When tantalum mononitride (TaN) in P-62m (ε phase, uniaxial tension along [0001], other stresses relaxed) is calculated with r2SCAN (remark: past the first instability in r2SCAN), the ε_trans along [2-1-10] at ε_axial = +20% is -3.4 %, the ε_trans along [2-1-10] at ε_axial = +22.5% is -3.6 %, the ε_trans along [2-1-10] at ε_axial = +25% is -3.8 %, the ε_trans along [2-1-10] at ε_axial = +27.5% is -3.9 %, the ε_trans along [2-1-10] at ε_axial = +30% is -4.1 % and the ε_trans along [2-1-10] at ε_axial = +32.5% is -4.2 %. When a pair made of a magnesium dopant on a boron site and a beryllium dopant on a boron site (Mg_B–Be_B) in zinc-blende boron nitride (charge -1, spin 1/2, about Cs symmetry, nucleus: B with 4 N at 1.53 to 1.57 Å, 2.75 Å from the atom with the most spin, mean of 2 alike) is calculated with HSE06, the CQ(¹¹B) is -0.39 MHz, the EFG asymmetry (Vxx − Vyy)/Vzz is 0.53, the local spin population from Voronoi analysis is -0.004 electrons, the s contribution to the site's PAW-sphere spin magnetisation is -0.001 electrons and the p contribution to the site's PAW-sphere spin magnetisation is -0.004 electrons. When a surface O atom (bonded to H and 2 Ti; 1.2 Å below the adsorbate-free surface's top heavy atom) beside intact adsorbed SiF4 on hydroxylated anatase TiO₂(001) surface (4.7 terminal OH/nm²) (surface coverage 0.78 nm⁻²) is calculated with r2SCAN ΔSCF on r2SCAN+rVV10 geometries (remark: its lab check passed, but had no case like this; the real surface's full reconstruction is left out), the O 1s binding energy (referenced to the vacuum level of the adsorbate-free surface, calibrated to one measured line) is 537.06 eV, the O 1s CLS relative to the substrate component is 1.40 eV, the initial-state term of ΔEB(O 1s) relative to the substrate line is 0.25 eV and the ΔBE_final(O 1s) vs. substrate peak is 1.15 eV. When Cr on Ge's site in rutile GeO2 in P42/mnm (charge 0, spin 1, about D2h symmetry, nucleus: Ge with 6 O at 1.86 to 1.91 Å, 2.87 Å from the atom with the most spin, mean of 2 alike) is calculated with r2SCAN on HSE06 geometries (remark: the sign means little, as η is near 1), the ⁷³Ge NQCC (eQV_zz/h) is 16.1 MHz. We ran HSE06 on an O vacancy with 2 La occupying the place of 2 neighboring Hf in the interfacial region of amorphous HfO₂ on amorphous InGaZnO₄ (5.7 Å from interface 1 on the amorphous HfO₂ side) (remark: one site in one model; a lower structure may be missing; a hybrid's energy for a metal is a doubtful reference; not checked against measurements) and found that its passivation reaction energy (negative if exothermic) exchanging atoms with double hcp La and hcp Hf (Fermi level at mid-gap of amorphous InGaZnO4) is 3.35 eV. We ran optB88-vdW//rev-vdW-DF2 on RuCl₄ on the (0001) surface of ruthenium precovered with 15.7 zinc atoms per nm² (1.02 nm² surface supercell) (remark: the same calculation in rev-vdW-DF2 missed its lab check on clean surfaces; it may split as it lands) and found that its ΔΔE_ads vs. clean surface (positive = weaker binding) is 2.21 eV. We ran r2SCAN ΔSCF on r2SCAN+rVV10 geometries on a surface Hf atom (bonded to 6 O, and to Cl of the adsorbate; 1.4 Å below the adsorbate-free surface's top heavy atom) beside intact adsorbed SiMe2Cl2 on a-HfO₂ with OH coverage of 6.7 nm⁻² (surface coverage 0.84 nm⁻²) (remark: its lab check passed, but had no case like this; one small patch, and a learned potential made the glass; its calibration, in a metal, may not carry over; at best metastable, as a reacted form is lower; a bond of the surface opens; less sure for a transition metal in a compound) and found that its Hf 4f7/2 binding energy (referenced to the vacuum level of the adsorbate-free surface, calibrated to one measured line) is 21.24 eV. We ran r2SCAN on an O atom (bonded to 1 Ga and 2 Zn; 2.80 Å from the defect) at interstitial H (charge -1; as H on metal; nearest metals Zn at 1.6 Å, Zn at 2.0 Å, Zn at 2.7 Å, Zn at 2.9 Å and Zn at 3.0 Å) in amorphous oxide of Ga and Zn in the atomic ratio 1:2 (remark: not checked against measurements; a learned potential made the glass; usually not the lowest form at this charge; includes a lasting rearrangement of the glass; without the cell's charged background, about 0.2 eV higher per unit of positive charge; with the core hole its sign may differ) and found that its O 1s binding energy shift without final-state effects, relative to the O average in the defect-free film is 0.22 eV and its initial-state O 1s core-level binding energy shift relative to the same atom in the defect-free structure is -0.04 eV. When the reaction Mo(CH2CHCH2)Cp(CO)2* + O* → MoCp(CO)2* + CH2CH(CH2)O* on Mo(321) precovered with 10.8 O per nm² (1.67 nm² surface supercell) is calculated with optB88-vdW//rev-vdW-DF2 (remark: the same calculation in rev-vdW-DF2 missed its lab check on clean surfaces' barriers; an adsorbed state may be short-lived; it may split as it lands; the barrier may be far too high, as the path may not begin at the reactant's lowest pose; the surface itself rearranges; the program warned about an electronic state; the layer rearranges into a higher form than its reference, and a lower one may exist; the path's real top is probably higher; only an estimate, as no saddle converged; further bonds break past the saddle), the barrier height from the separately adsorbed reactants is 4.56 eV. When a pair made of a carbon dopant on an oxygen site and a carbon dopant on an oxygen site (C_O–C_O) in hafnium zirconate (HfZrO₄) in Pc (polar orthorhombic phase, Hf and Zr in alternate (001) planes, charge +1, spin 1/2, on the O site with 2 Hf and 2 Zr at a mean 2.19 Å and the O site with 2 Hf and 2 Zr at a mean 2.19 Å, about C1 symmetry, nucleus: Zr with 5 O at 2.04 to 2.25 Å and 2 C at 2.24 to 2.27 Å, 2.24 Å from the atom with the most spin) is calculated with DD-PBE0 on HSE06 geometries (remark: hardly checked against measurements for such a metal; this charge is never the stable one; much of the isotropic part may be the PAW potential's error; the isotropic part is numerically unsure by about 3 MHz; the orbital term is left out, and may be large; the isotropic part lacks core polarization), the isotropic hyperfine parameter a for zirconium-91 is 25.8 MHz. When a cobalt dopant on a hafnium site (Co_Hf) in hafnium orthosilicate (HfSiO₄) in I4₁/amd (charge -1, spin 2, about C2v symmetry, nucleus: O with 1 Si at 1.63 Å, 1 Co at 2.03 Å and 1 Hf at 2.23 Å, 2.03 Å from the atom with the most spin, mean of 2 alike) is calculated with PBEsol on HSE06 geometries (remark: the sign means little, as η is near 1), the eQV_zz/h at the ¹⁷O nucleus is 2.55 MHz. We ran r2SCAN on an O atom (bonded to 3 In; 2.93 Å from the defect) at an O vacancy holding two H (charge +2; as one H on metal and a hydroxyl; the missing O was bonded to 3 In and 1 Ga; nearest metals In at 2.1 Å, Ga at 2.2 Å, In at 2.2 Å, In at 2.5 Å and In at 3.4 Å) in amorphous oxide of In and Ga in the atomic ratio 3:1 (remark: such values missed their lab check; a learned potential made the glass) and found that its ¹⁷O QCC (C_Q) is 5.39 MHz and its electric-field-gradient (EFG) asymmetry η is 0.25.